When loss of F⁺ from gas-phase FeF2⁺ leaving neutral FeF is calculated with ωB97M-V//ωB97X-D3(BJ) (remark: not checked against measurements; a ground state's spin is unsure), the E_diss at 0 K is 12.28 eV.
When an O vacancy in a stack of monoclinic HfO2(010) between Mo(110) electrodes with 5.6 more O per nm² (6.8 Å from the electrode's outer plane at interface 1, in the monoclinic HfO2, at a site bonded to 4 Hf, 9.4×10¹³ per cm²) is calculated with LAK (remark: one site in one model), the equilibrium defect charge state at the electrode's Fermi level is 0.00 e and the ΔN_Bader of the electrode due to the defect (positive for electrons gained) is 0.00.
We ran r2SCAN meta-GGA on nitrogen in an interstitial position in cubic intermetallic RhAl (Pm-3m, no. 221) (a further low-energy site, N surrounded by 2 Al and 4 Rh, offset 1.49 Å from the closest undisplaced Al position) and found that its N Bader charge is -1.72 e and its volume of the N atom's Bader basin is 10.2 Å3.
We ran r2SCAN-D4/SMD//B3LYP-D4 on the splitting of GeH2(SiH3)-SiH3 (model cluster for SiGe) at its Ge–Si bond by the OH⁻ anion together with the N(CH3)4⁺ cation in aqueous medium (extra explicit H2O: 3, etchant: 1 mol/L, preassociated, pathway: direct, no adduct) (remark: this method missed its lab check; ωB97M-V's barriers for Ge and SiGe are far above those from measured etch rates) and found that its ΔG‡ at 25 °C (maximum rise in G from the reactants or any prior minimum) is 117.7 kJ/mol and its log10 of the Eyring rate constant per bond (s⁻¹) at 25 °C and 1 M preassociated etchant is -7.8.
We ran binary-encounter-Bethe (BEB) theory on Hartree-Fock orbitals with an ωB97M-V threshold on gaseous InH(OH)2 (name: hydridodihydroxoindium) (remark: not checked against measurements) and found that its maximum total ionisation cross section by electron impact is 7.78 Å² and its E(σ_max) for electron-impact ionization is 92 eV.
When an O atom (bonded to 2 Ga and 1 Zn at 1.92 to 2.00 Å) in amorphous In-Ga-Zn oxide (In:Ga:Zn = 1:3:2) (defect-free, quenched sample 2) is calculated with HSE06 on r2SCAN geometries (remark: such values missed their lab check; a learned potential made the glass), the ¹⁷O NMR quadrupolar coupling parameter C_Q is 3.93 MHz.
We ran r2SCAN meta-GGA on oxygen vacancy near the a-HfO2/a-InGaZnO4 interface (6.7 Å into the amorphous InGaZnO4 from interface 2, total charge +2, reaction: H in the O vacancy + H on a nearby anion → the vacancy + H2) (remark: one path at one site in one model; the H2 is bound to the site; the end is hardly a minimum; the reactants have a lower arrangement; only H's modes are counted; not checked against measurements) and found that its ΔZPE of the forward barrier for H is -0.109 eV, its ΔE_ZPE‡ (forward, D) is -0.077 eV, its zero-point vibrational energy correction to the reverse activation barrier, ordinary hydrogen (¹H) is -0.027 eV, its change in reverse barrier height due to zero-point energy, D case is -0.019 eV, its zero-point vibrational energy (ZPVE) correction to the energy of reaction, with H is -0.082 eV and its zero-point energy correction to the reaction energy, with deuterium is -0.058 eV.
When a 1T-HfS2-monolayer-supported Co4 cluster (lowest-energy geometry found, no chemical reaction with the support) is calculated with r2SCAN+rVV10 (remark: this method missed its lab check; the flat form isn't level; the reference is hcp Co, though this method puts fcc lower), the energy per metal atom referenced to the bulk phase of the metal is 1.42 eV.
We ran r2SCAN meta-GGA on Cl at the Σ7 (0001) twist grain boundary in hcp Ru (Ru-site substitution at the loosest site, GB area per solute 1.33 nm²) (remark: this method missed its lab check) and found that its E_seg vs. substitutional solute in bulk Ru (E_seg < 0: segregation favored) is -1.30 eV.
When N(CH3)2* dissociation to CH3NCH2* + H* on Si-terminated PtSi(011) (cell axes ordered b < a < c) is calculated with rev-vdW-DF2 (remark: not checked against measurements), the ΔE of reaction with adsorbates at infinite separation is 0.02 eV.
We ran r2SCAN+rVV10 on the 8-formula-unit brookite TiO2 cell containing 2 Al in place of Ti and 1 vacant O site (most stable of the configurations tested, unstressed, P1 space group) (remark: not checked against measurements; a lower form of the brookite cell exists; the brookite cell's phonons weren't tested) and found that its shortest unit-cell edge is 5.082 Å, its second-longest unit-cell edge is 5.430 Å, its longest cell parameter is 9.131 Å, its cell volume per formula unit is 31.48 Å3 and its largest atomic shift from an ideal position is 0.38 Å.
We ran HSE06-D3(BJ)//r2SCAN+rVV10 on H2 adsorbed on a full inhibitor layer of butanethiol (bound by BuSH + OH* → C4H9S* + H2O; 3.0 per nm²) on hydroxylated monoclinic ZrO2(-111) with 4.5 bridging OH nm⁻² (cell footprint 1.33 nm²) (remark: r2SCAN+rVV10 missed its lab check on layers' densities and losses; the reference surface relaxed to a lower form) and found that its E_ads of the molecule (negative = bound) is -0.10 eV.
We ran scalar-relativistic r2SCAN on a single gas-phase pair of neutral S and Ca atoms (lowest electronic state obtained, classical binary collision, repulsive part of the potential only, energy in the centre-of-mass frame) (remark: not checked against measurements) and found that its momentum-transfer cross section at 100 eV is 3.37 Å², its momentum-transfer cross section at 300 eV is 1.96 Å², its momentum-transfer cross section at 1000 eV is 0.865 Å² and its momentum-transfer cross section at 3000 eV is 0.376 Å².
We ran DFT (PBEsol) on an isolated copper adatom on the (111) surface of rhodium subjected to 1.5% tensile biaxial strain and found that its d_min(adatom–Rh) at the saddle point of the lowest-energy hopping path is 2.39 Å, its saddle-point height over the outermost atom of the clean surface, lowest-energy hopping path is 1.90 Å, its Bader charge at the transition state of the lowest-barrier hop is 0.17 e and its magnitude of the adatom's Hirshfeld spin moment at the transition state of the lowest-barrier hop is 0.00 μ_B.
When an ordered monolayer of the thiol C8H18S (R-SH → RS* + H*, R = octyl, H* on a surface anion) on clean alpha-Al2O3 (0001) (coverage 5.11 molecules nm⁻², 1 per surface cell) is calculated with rev-vdW-DF2 (remark: this kind of calculation missed its lab check; such changes were mostly too negative), the work function change upon coating (vacuum level shift, no band bending) is 0.70 eV.
We ran r2SCAN+rVV10 on rescaled rev-vdW-DF2 geometries on Al in place of one Si atom 0.3 Å below the Si-terminated C49-TiSi2(021) surface (axes a < c < b) (remark: the same calculation in rev-vdW-DF2 missed its lab check on pure metals; the real surface would probably be partly covered by its own adatoms) and found that its substitution energy of Al for Si relative to bulk Al and bulk Si is 0.33 eV and its energy of segregation from the corresponding site 5.1 Å deep to this site (negative if favorable) is 0.19 eV.
We ran r2SCAN meta-GGA on diffusion of the interstitial O along the coincidence interface of Al3Sc(111) with Ti-terminated TiN(111) (1:4 lattice match, 0° rotation, strains of -3.4% and -3.4% in TiN) (remark: this method missed its lab check; an idealized interface) and found that its barrier height for diffusive migration along [10-1] is 0.82 eV, its barrier height for diffusive migration along [-12-1] is 0.82 eV, its minimum migration barrier over directions, relative to the bulk value is 0.24 eV and its migration barrier in the easiest direction minus the bulk's, plus the segregation energy is -0.28 eV.
We ran harmonic transition-state theory on optB88-vdW//rev-vdW-DF2 on the reaction RuH(PF3)3* → Ru(PF3)3* + H* on Al-terminated RuAl(100) (remark: the same calculation in rev-vdW-DF2 missed its lab check on barriers) and found that its log10(k_1/s⁻¹), forward step, T = 200 °C is 6.9, its log10(k_1/s⁻¹), forward step, T = 300 °C is 8.0, its log10(k_1/s⁻¹), forward step, T = 400 °C is 8.8 and its log₁₀(k_−1/s⁻¹), reverse step, per site with θ = 1 for each reacting adsorbate, T = 300 °C is 2.5.
We ran PW6B95-D3(BJ)//ωB97X-D3(BJ) on the gas-phase reaction CH3CH2SH + SiH(NH2)3 → H2 + Si(NH2)3(SCH2CH3) (second reactant: a molecular model of a hydride on nitride; surface modeled: silicon nitride) (remark: not checked against measurements) and found that its enthalpy of activation at 298 K (singlet pathway, from separated reactants) is 143.9 kJ/mol.
When an O atom (neighbours Zn at 1.99 Å (which has 4 O), In at 2.04 Å (4 O), In at 2.19 Å (6 O), In at 2.35 Å (6 O); 3.23 Å from the defect) at an O vacancy holding one H (charge +1; as H on metal; the missing O was bonded to 3 In and 1 Zn; nearest metals In at 2.0 Å, Zn at 2.5 Å, In at 2.6 Å, In at 2.8 Å and In at 3.0 Å) in amorphous indium zinc oxide with an atomic In:Zn ratio of 5:1 is calculated with LAK ΔSCF on r2SCAN geometries (remark: not checked against measurements; a learned potential made the glass; without the cell's charged background, about 0.2 eV higher per unit of positive charge), the ΔE_B(O 1s) with respect to the pristine-film O average is 0.71 eV.
When a Ga atom (bonded to 4 O at 1.87 to 1.92 Å) in non-crystalline InGaZnO4 formed by cooling at 270 kelvin per picosecond (no defects, quench #2) is calculated with HSE06 on r2SCAN geometries (remark: such values missed their lab check; a learned potential made the glass), the ⁷¹Ga quadrupole coupling constant (C_Q) is 13.0 MHz.
When the reaction O-H* + Ru(tmm)(CO)3 → O-Ru(CO)3(tmm·H)* (Ru(tmm)(CO)3 = tricarbonyl(trimethylenemethane)ruthenium) at a full inhibitor layer of butyl(dimethylamino)dimethylsilane (bound by SiMe2(nBu)(NMe2) + H* → SiC6H15* + C2H7N; 2.1 per nm²) on amorphous SiO2 with 4.1 OH per 100 Å² of surface (10 Pa gas pressure, 1.45 nm² cell) is calculated with transition-state theory on r2SCAN+rVV10 (remark: not checked against measurements; from a constrained structure, not a true saddle; one patch of a glass that a learned potential made; the slab has a lower form; with estimated vibrations), the Arrhenius activation energy of the reaction from the adsorbed state at 250 °C is 1.42 eV, the log10 A (s⁻¹), reaction from the adsorbed state, 250 °C is 11.9, the log k (base 10, k in s⁻¹) for the surface reaction from the adsorbed state at 250 °C is -1.8, the log10 of the backward rate constant (s⁻¹) at 250 °C is 4.7 and the lg(r_f / s⁻¹) per site, reverse reaction excluded, T = 250 °C is -12.2.
When the reaction Ti(N(CH3)2)4(g) + 1/2 [Al(N(CH3)2)3]2(g) + 1/2 H2(g) → TiAl(s) + 4 HN(CH3)2(g) + 3 CH3NCH2(g) is calculated with rev-vdW-DF2 (remark: this method missed its lab check, putting depositions too far uphill), the electronic energy of reaction is 6.23 eV, the Gibbs free energy change at 200 °C for gaseous reactants and products each at 1 bar is 2.18 eV, the Gibbs free energy change at 300 °C for gaseous reactants and products each at 1 bar is 1.38 eV and the Gibbs free energy change at 400 °C for gaseous reactants and products each at 1 bar is 0.59 eV.
When a layer of adsorbed NH3 on Si-terminated ZrSi2(021) (lattice parameters c < a < b) (0.92 nm² of surface per periodic cell) is calculated with rev-vdW-DF2, the work function Φ at 1.1 nm⁻² is 4.16 eV, the layer-averaged Bader charge of the adsorbates at a surface density of 1.1 nm⁻² is 0.02 e, the work function Φ at 2.2 nm⁻² is 3.56 eV, the layer-averaged Bader charge of the adsorbates at a surface density of 2.2 nm⁻² is 0.00 e, the work function Φ at 3.3 nm⁻² is 3.19 eV and the layer-averaged Bader charge of the adsorbates at a surface density of 3.3 nm⁻² is -0.03 e.
When interfacial Ag in the Mo(110)/Al2O3(0001) coincidence interface (alpha polymorph of Al2O3, Al-terminated) (minimum-energy site, areal solute density 1/0.77 nm⁻², commensurate 11:4 surface cells, θ = 7.1°, ε(Al2O3) = 2.4%, -3.9%) is calculated with r2SCAN meta-GGA (remark: an idealized interface, with no sites tried inside the Al2O3), the nearest Al neighbour distance from the Ag solute is 2.77 Å, the nearest Mo neighbour distance from the Ag solute is 2.80 Å, the nearest O neighbour distance from the Ag solute is 3.22 Å, the Bader charge of the silver solute is -0.78 e and the V_Vor(Ag solute) is 18.5 Å3.
We ran LC-ωPBE-D3(BJ)/SMD//B3LYP-D4 on the nucleophilic cleavage by F⁻ of the Si–N bond in the Si(OH)3-NHSiH3 cluster model of Si3N4 in aqueous media (1 further explicit water, etchant at 1 mol/L, associative path) (remark: this method missed its lab check; in ωB97M-V/SMD it lies below a neighboring minimum, so is no barrier from that side; with so few waters the separated reactants lie too high, so the etchant seems too reactive) and found that its ΔG of TS2 vs. separated reactants (H transfer, 25 °C) is 36.8 kJ/mol and its G_rel of the 3rd TS (Si–N bond scission with H transfer, T = 25 °C, zero at isolated reactants) is 34.4 kJ/mol.
When an O vacancy (charge +1; the missing O was bonded to 3 In and 1 Zn; nearest metals In at 2.0 Å, In at 2.3 Å, Zn at 2.4 Å, In at 2.4 Å and Zn at 3.2 Å) in amorphous multicomponent oxide with In, Ga and Zn cations in a mole ratio of 4:1:1 is calculated with HSE06 on r2SCAN geometries (remark: not checked against measurements; a learned potential made the glass; it may ionize in a larger cell; this form is never the stable one in HSE06), the standard deviation σ of the entire In, Ga and H hyperfine pattern in ESR is 302.7 mT, the residual In, Ga and H hyperfine-induced ESR width without the dominant nucleus (SD of the full spectrum about its centre) is 50.2 mT and the spin-density participation ratio normalised to a cell of about 170 atoms is 0.048.
When a defect pair of nitrogen incorporated on the oxygen sublattice and nitrogen incorporated on the oxygen sublattice in monoclinic HfO2 (P21/c, no. 14) (charge +3, spin 1/2, on the O site with 3 Hf at a mean 2.08 Å and the O site with 3 Hf at a mean 2.08 Å, about C1 symmetry, nucleus: N with 1 N at 1.18 Å and 3 Hf at 2.33 to 2.84 Å, part of the defect and with the most spin, mean of 2 alike) is calculated with r2SCAN on HSE06 geometries (remark: in a test radical the isotropic part was over 25% off the all-electron value), the a_iso(¹⁴N) is 14.4 MHz and the axial part b of the ¹⁴N hyperfine interaction (A∥ = a_iso + 2b) is 21.6 MHz.
We ran HSE06 hybrid DFT on P21/c Hf0.5Zr0.5O2 co-doped with 12.5% La and 6.25% Ge on the cation sublattice, charge-compensated by vacancies on 3.12% of O sites (fully relaxed, single Hf13Zr13La4Ge2O62 SQS) and found that its mean static dielectric constant at fixed strain is 20.0, its minimum principal value of the static relative permittivity tensor at fixed strain is 17.3, its intermediate principal value of the clamped static dielectric tensor is 20.8 and its maximum principal value of the clamped static dielectric tensor (constant strain) is 21.8.
We ran r2SCAN meta-GGA on an isolated [110] nanowire with a diameter of 0.46 nm, made of cubic Al (Fm-3m, no. 225) (3 atoms per period) and found that its density of states at the Fermi level is 0.775 states/(eV atom).
We ran DFT-LDA on wurtzite AlN with Li on 8.33% of the cation sites and Ta on 8.33% of the cation sites (stress-free, one quasi-random Al40Li4Ta4N48 cell) (remark: the same calculation in r2SCAN+rVV10 missed its lab check) and found that its piezoelectric coupling coefficient k_t^2 is 18.8 %.
We ran DD-PBE0 on HSE06 geometries on nitrogen in an interstitial position in 4H-SiC (P63mc, no. 186) (4H polytype, charge +2, spin 1/2, about Cs symmetry, nucleus: Si with 4 C at 1.84 to 1.90 Å, 2.67 Å from the atom with the most spin) (remark: the isotropic part lacks core polarization) and found that its isotropic ²⁹Si hyperfine parameter A_iso is -34.4 MHz and its ²⁹Si anisotropic hyperfine parameter b (with A∥ = a + 2b) is -13.4 MHz.